Task: estimate the HSE result for a film with its surfaces parallel to the (10-10) planes of Fe3Ga (thickness: approx. 13 Å).
Answer: near-Fermi-level density of states (DOS, window half-width ≈ 0.2 eV) 0.305 states/eV per atom, electron spin polarization in an energy window around E_F -21.56 % and highest spin magnetic moment among all atomic sites 3.046 Bohr magnetons

Task: estimate the r²SCAN result for the (11-20) surface of Mg2Cd3S5 (R-3m) (5.6 Å film).
Answer: specific surface energy 1.0 J/m²

Task: estimate the HSE result for RbNa2Au3Sb2 (R-3m).
Answer: mean atomic volume 28 A^3/atom

Q: What does GGA-PBEsol give for Ta2WMo (P4/mmm)?
A: The E_f is -0.1 eV/atom.

Q: What does r²SCAN give for HfRh3Ge2 (P63/mmc)?
A: The a-axis lattice constant is 4.243 Å, the c-axis lattice parameter is 11.65 Å, the volumetric mass density is 11.56 g/cc, the average distance from each atom to its closest neighbor is 2.574 Å and the minimum distance between any two atoms is 2.480 Å.

Task: estimate the r²SCAN result for Na2TlPS4 (I-42m).
Answer: a-axis lattice constant 7.042 Å and c-axis lattice parameter 8.054 Å

Q: What does AK13 give for MnBeSe2 (P-4m2)?
A: The magnetic moment per atom is 1.2 μ_B/atom.

Q: What does r²SCAN give for I substituting for Te (next to 1 Ca and 5 La) in CaLa4Te5 (I4/m) (1 in 15)?
A: The a-axis lattice constant is 10.23 Å, the c-axis lattice parameter is 6.474 Å, the average distance from the dopant site to its 6 nearest neighbors is 3.331 Å and the change in average atomic volume is 0.016 %.